DFT results

Crystal  Symmetry  System  Theory  Remark  Axial ⁹¹Zr hyperfine coupling b (A∥ = a + 2b) [MHz]
monoclinic ZrO2  P21/c  Cl on O's site next to Hf on Zr's site, charge 0, spin 1/2, on the O site with 3 Zr at a mean 2.09 Å, about C1 symmetry, nucleus: Zr with 7 O at 2.06 to 2.29 Å, 5.58 Å from the atom with the most spin  DD-PBE0 on HSE06 geometries  hardly checked against measurements for such a metal; the orbital term is left out, and may be large; the isotropic part lacks core polarization  0.32
HfZrO₄ (HZO)  Pc, No. 7  complex formed by a W substitutional on Hf and the H interstitial, polar orthorhombic phase, Hf and Zr in alternate (001) planes, charge 0, spin 1/2, about C1 symmetry, nucleus: Zr with 7 O at 2.04 to 2.26 Å, 3.49 Å from the atom with the most spin  HSE06  hardly checked against measurements for such a metal; the isotropic part lacks core polarization  0.40
ZrSiO4  I41/amd  Al on Si's site next to Y on Zr's site, charge -1, spin 1/2, about Cs symmetry, nucleus: Zr with 8 O at 2.11 to 2.28 Å, 2.28 Å from the atom with the most spin  r2SCAN on HSE06 geometries  the isotropic part lacks core polarization; in a test radical the isotropic part was over 25% off the all-electron value  0.46
HfO2  Pca21  Y on Hf's site next to Zr on Hf's site, charge 0, spin 1/2, about C1 symmetry, nucleus: Zr with 7 O at 2.04 to 2.25 Å, part of the defect, 4.38 Å from the atom with the most spin  r2SCAN on HSE06 geometries  the electron may be partly the host's own; the isotropic part lacks core polarization; in a test radical the isotropic part was over 25% off the all-electron value  -0.18